Simulation summary

1. AcCuTeO6 in P312, #149, +1.2% [11-20]/[0001] shear strain: mBEEF total magnetic moment per atom 0.22 μB per atom
2. PdNiCuGa in I-4m2, #119: optB88-vdW near-Fermi-level density of states (DOS, window half-width ≈ 0.2 eV) 0.298 states/eV per atom, avg. Fermi velocity vF 8.020 10⁵ m/s
3. Al5N3O3 in Pmm2, #25: SevenNet-0 (machine-learned potential) (remark: without LO-TO splitting) highest-frequency Γ mode without LO–TO splitting 980 cm⁻¹
4. SnTiSi2O7 in C2, #5, cell parameters taken from SnZrSi2O7: HSE theoretical energy gap 2.74 eV
5. ordered Ir3Si0.5Ge0.5 in I-42m, #121, uniaxially strained by +1.5% along [001]: r2SCAN-L near-Fermi-level density of states (DOS, window half-width ≈ 0.2 eV) 0.599 states/eV per atom, E_strained − E_unstrained 2.924 meV per atom, axial stress under uniaxial loading (tensile positive) 4.766 GPa
6. Y3Ni2O6 in I4/mmm, #139: r²SCAN ΔHf -2.83 eV/atom
7. W2Nb in Cmmm, #65, cell parameters taken from W2Mo: GGA-PBEsol electrical resistivity at 300 K 3.4 micro-ohm cm
8. Cs2K3ClI4 in Immm: SCAN+rVV10 directionally averaged hole effective mass (harmonic mean) 1.830 m_0